{"formula": "cubic Cu3V", "sg": "Fm-3m, no. 225", "xc": "DFT-LDA", "mean atomic volume [A^3/atom]": 11.3}